DFT results

crystal  symmetry  system  functional  remark  classical hole capture barrier at charge +1 from the configuration coordinate diagram [eV]
wurtzite GaN  P63mc  v_N-As_N, total magnetic moment 1 μB for q = +2 and 0 μB for q = +1  r²SCAN  one charge is never the lowest (negative U); one charge would lose its carrier to a band; such barriers missed their lab check, and real ones can be far lower  0.18